InAlN₂ (P3m1) by DFT (r2SCAN) => me* 0.17 mₑ